Simulation summary

| crystal | case | theory | remark | result |
|---|---|---|---|---|
| amorphous In-Ga-Zn-O (In:Ga:Zn = 2:1:2) | O atom (bonded to 2 In and 1 Zn at 1.95 to 2.07 Å), defect-free, quenched sample 7 | HSE06 on r2SCAN geometries | such values missed their lab check; a learned potential made the glass; the sign means little, as η is near 1 | ¹⁷O quadrupole coupling C_Q (eQV_zz/h) -5.36 MHz |
| reaction Ir(MeCp)(cod)* → Ir(cyclo[CCH2CH2CHCHCH2CH2CH])(MeCp)* + H* on Ir(111) precovered with 3.7 NH per nm² | 1.61 nm² cell, cod: 1,5-cyclooctadiene | RPBE//rev-vdW-DF2 | the layer has a lower arrangement that the search missed; the search may have missed a lower arrangement of the layer; any barrier to entering the layer is left out | transition-state level on the energy profile, with the gas-phase reactant as zero 2.03 eV |